Calculations on fluorite-type Al$_2$Au (-1.5% (111) biaxial strain, out-of-plane dimension fixed) with HSE06 hybrid DFT yield a min. optical phonon freq. at Γ (imag. as negative) of 241.5 1/cm. With r2SCAN meta-GGA, we obtain for anhydrous copper nitroprusside (CuFeC$_5$N$_6$O) (-2.4% equibiaxial strain in (001)) a min. optical phonon freq. at Γ (imag. as negative) of -70.87 1/cm. With DFT (PBEsol), we obtain for ordered PtSi$_{0.5}$Ge$_{1.5}$ (P3m1) (in the unit cell of Sn$_2$SiGe$_3$) (remark: doubtful: a control may not isolate what it is meant to, or may not be quite as described) a min. optical phonon freq. at Γ (imag. as negative) of 18.15 1/cm. Calculations on SnPdTe$_2$ (R$\bar{3}$m) with PET-OMAD-S (machine-learned potential) yield a min. optical phonon freq. at Γ (imag. as negative) of 87.23 1/cm. With DFT (PBEsol), we obtain for Zn$_2$Zr$_7$HfMg$_2$ (I4mm) (+3% strain along the [001] axis, no transverse cell relaxation) a min. optical phonon freq. at Γ (imag. as negative) of 67.69 1/cm. Calculations on Cd$_4$Zn$_2$SeTe$_5$ (P3m1) (+3% equibiaxial strain in (0001)) with CHGNet 0.3.0 (machine-learned potential) yield a min. optical phonon freq. at Γ (imag. as negative) of 10.50 1/cm. Calculations on LaNaTe$_2$ (R3m) with PET-MAD-S 1.6 (machine-learned potential) yield a min. optical phonon freq. at Γ (imag. as negative) of 77.19 1/cm, a Tr(κ$_L$)/3 at room temperature of 1.434 W/m·K, a lattice thermal conductivity κ$_⊥$ (normal to c) at room temperature of 1.692 W/m·K, a phonon thermal conductivity along the c-axis at room temperature of 0.919 W/m·K and a mean κ$_{lat}$ of the monoisotopic crystal at room temperature of 1.441 W/m·K. With DFT (PBEsol), we obtain for Cd$_3$Mg$_2$Ca (P4/mmm) a min. optical phonon freq. at Γ (imag. as negative) of 65.73 1/cm. Calculations on Pd$_2$ZrP$_2$ (P$\bar{3}$m1) with DFT (PBEsol) yield a min. optical phonon freq. at Γ (imag. as negative) of 127.2 1/cm, a phonon-limited basal-plane resistivity at room temperature of 22.83 μΩ cm, a phonon-limited electrical resistivity ρ$_c$ at room temperature of 18.53 μΩ cm, a dimensionless electron–phonon coupling λ$_{el}$-ph of 0.567 and a conduction-electron mean free path at room temperature of 4.493 nm. With PET-OMAD-S (machine-learned potential), we obtain for Ba$_2$SiS$_4$ (Ama2) a min. optical phonon freq. at Γ (imag. as negative) of 35.22 1/cm. With EAM (force field), we obtain for Pd$_2$Ta$_3$ (I4/mmm) a min. optical phonon freq. at Γ (imag. as negative) of 88.10 1/cm. Calculations on Bi$_2$OS$_2$ (P4/nmm) (+1.5% equibiaxial strain in (110)) with r²SCAN+D3(BJ) yield a min. optical phonon freq. at Γ (imag. as negative) of -65.55 1/cm. With DFT (PBEsol), we obtain for Ga$_2$Pd$_2$LaBa (P$\bar{3}$m1) a min. optical phonon freq. at Γ (imag. as negative) of 59.10 1/cm. Calculations on ordered Sn$_{0.2}$Si$_{0.8}$ (I$\bar{4}$m2) with GFN1-xTB (tight binding) yield a min. optical phonon freq. at Γ (imag. as negative) of 46.48 1/cm. With r2SCAN meta-GGA, we obtain for CoCrGe (P6$_3$/mmc) a min. optical phonon freq. at Γ (imag. as negative) of 36.35 1/cm. Calculations on BaRh2As (R-3m) with SG4 yield a min. optical phonon freq. at Γ (imag. as negative) of 58.02 1/cm.